| Compound | Symmetry | Method | Remark | Result |
|---|---|---|---|---|
| Co3RuPd4Si4 | I-42m | r2SCAN | doubtful: the result may have an error that comes from the set-up or the analysis | maximum phonon frequency at Γ (simulation cell) 414.8 cm^-1 |
| MnCaBr₄Cl₂ | No. 5 | r2SCAN+rVV10 | - | maximum phonon frequency at Γ (simulation cell) 343.4 cm^-1; maximum spin magnetic moment on a single atom 3.135 μ_B; mixing energy relative to CaMnCl₆ and CaMnBr₆ in the C2 structure -6.972 meV per atom |
| Co₃Ge | No. 221 | MACE-MPA-0 (machine-learned potential) | - | maximum phonon frequency at Γ (simulation cell) 250.9 cm^-1 |
| NaH₂N | No. 59 | r2SCAN+D4 | - | maximum phonon frequency at Γ (simulation cell) 3455 cm^-1 |
| Tl₂KNaBr₄ | No. 65 | r2SCAN | - | maximum phonon frequency at Γ (simulation cell) 127.4 cm^-1; mixing energy relative to NaTl₃Br₄ and NaK₃Br₄ in the Cmmm structure 2.489 meV per atom |
| TeSeO₄ | No. 20 | SevenNet-l3i5+D3(BJ) (machine-learned potential) | - | maximum phonon frequency at Γ (simulation cell) 783.6 cm^-1 |
| VGa | P21/m | r2SCAN | doubtful: the cells may differ in a second way, such as a distortion that only some of them made, so their differences needn't come from the stated change | maximum phonon frequency at Γ (simulation cell) 316.2 cm^-1 |
| Ti₃ZrF₈ | No. 160 | HSE06+D3 | - | maximum phonon frequency at Γ (simulation cell) 555.9 cm^-1; mixing energy relative to TiF₂ and ZrF₂ in the R3m structure 12.36 meV per atom |
| rock-salt GeTe | - | PBEsol | - | maximum phonon frequency at Γ (simulation cell) 88.43 cm^-1 |
| GaAlN₂ | No. 123 | PBEsol | - | maximum phonon frequency at Γ (simulation cell) 641.3 cm^-1; mixing energy relative to AlN and GaN in the Fm3̄m structure 35.34 meV per atom |
| Sr2Bi2S5 | C2/m | r2SCAN | - | maximum phonon frequency at Γ (simulation cell) 277.4 cm^-1 |
| BiBa₂SbO₆ | No. 148 | r2SCAN | - | maximum phonon frequency at Γ (simulation cell) 684.4 cm^-1 |
| ScOBr | No. 12 | HSE06+D3(BJ) | - | maximum phonon frequency at Γ (simulation cell) 631.7 cm^-1 |
| TlNa₂KBr₄ | No. 10 | HSE06 | - | maximum phonon frequency at Γ (simulation cell) 153.8 cm^-1 |
| FeBaSO | No. 11 | HSE06 | - | maximum phonon frequency at Γ (simulation cell) 693.2 cm^-1; maximum spin magnetic moment on a single atom 3.312 μ_B |
| InCuTe₂ | No. 122 | LDA | - | maximum phonon frequency at Γ (simulation cell) 197.7 cm^-1 |
| NbTa₂LiO₈ | No. 5 | MACE-MPA-0 (machine-learned potential) | - | maximum phonon frequency at Γ (simulation cell) 873.5 cm^-1; mixing energy relative to LiTa₃O₈ and LiNb₃O₈ in the C2/c structure -0.169 meV per atom |
| HgAl2Se2 | C2/m | PBEsol | - | maximum phonon frequency at Γ (simulation cell) 455.4 cm^-1 |
| BiMgAsO₄ | No. 8 | r2SCAN+D3(BJ)-ATM | - | maximum phonon frequency at Γ (simulation cell) 687.2 cm^-1 |
| Cs3InCl6 | R-3 | PBEsol | - | maximum phonon frequency at Γ (simulation cell) 266.6 cm^-1 |
| SnZrFeLiO₆ | No. 146 | HSE06 | not the ground state | maximum phonon frequency at Γ (simulation cell) 685.6 cm^-1; maximum spin magnetic moment on a single atom 4.189 μ_B; mixing energy relative to LiFeSn₂O₆ and LiFeZr₂O₆ in the R3 structure 21.00 meV per atom |
| ZnCsAs | No. 63 | HSE06 | - | maximum phonon frequency at Γ (simulation cell) 226.8 cm^-1 |
| In₂Ag₂TiZr | No. 115 | SG4 | - | maximum phonon frequency at Γ (simulation cell) 215.7 cm^-1; mixing energy relative to ZrAgIn and TiAgIn in the F4̄3m structure 9.250 meV per atom |
| Ba4SeS3I4 | C2 | HSE06 | - | maximum phonon frequency at Γ (simulation cell) 501.9 cm^-1; mixing energy relative to BaSI and BaSeI in the C2/m structure 4.585 meV per atom |